DFT results

Calculations on solid Pr(C13H23)3 (C13H23 has SMILES C=C(C=C([CH2-])C(C)(C)C)C(C)(C)C) (molecular solid, P-1, 2 f.u. per primitive cell) with rev-vdW-DF2 yield a mean Pr-C bond length of 2.860 Å, a shortest intermolecular H-H contact of 2.21 Å, a shortest intermolecular C-H contact of 2.83 Å and a shortest intermolecular C-C contact of 3.62 Å.